Calculated properties

crystal	space group	case	functional	remark	highest optical phonon frequency at Γ [1/cm]
tetragonal Sc3Cu2Zn	P4/mmm	-	PET-OMat-S (machine-learned potential)	without LO-TO splitting	217
orthorhombic TiNiGe	Pnma	-0.75% biaxial strain in the (001) plane	PET-OMat-S+D3(BJ) (machine-learned potential)	without LO-TO splitting	331
NaIrSSe	R3m	-	vdW-DF2	without LO-TO splitting	333
B5PAsSb3	R3m	-	DFT-PBEsol	without LO-TO splitting	753
monoclinic CuPt7Ge2	Cm	-	DFT-PBEsol	without LO-TO splitting	269
orthorhombic arsenic trifluoride (AsF3)	Cmcm	-	PET-OMat-S+D3(BJ) (machine-learned potential)	without LO-TO splitting	624
CsGeSbI6	P312	-	DFT-PBEsol	without LO-TO splitting	167
rhombohedral RaCaSe2	R-3m	on the lattice of RaPbSe2	DFT-r2SCAN	without LO-TO splitting	184